| Crystal | System | Method | Remark | Peak cross-section of the O K-edge absorption (1st of 3 peaks) [Mb] | Peak cross-section of the O K-edge absorption (2nd of 3 peaks) [Mb] | Peak cross-section of the O K-edge absorption (3rd of 3 peaks) [Mb] |
|---|---|---|---|---|---|---|
| amorphous InGaZnO4 (cooled at 3 K/ps) | O atom (neighbours Ga at 1.83 Å (which has 4 O), In at 2.05 Å (5 O), In at 2.23 Å (6 O)), defect-free, quenched sample 5, 1 eV broadening, energy scale calibrated to ZnO's measured peak | r2SCAN with a full core hole | not checked against measurements; a learned potential made the glass | 1.12 | 0.78 | 0.65 |
| amorphous ternary oxide containing indium and zinc in a mole ratio of 5 to 1 | O atom (neighbours In at 2.06 Å (which has 5 O), In at 2.07 Å (6 O), In at 2.15 Å (6 O)), quenched structure 7, no defects, broadening of 1 eV, energy axis shifted so the ZnO peak matches experiment | r2SCAN with half a core hole | not checked against measurements; a learned potential made the glass | 1.27 | 0.84 | 0.76 |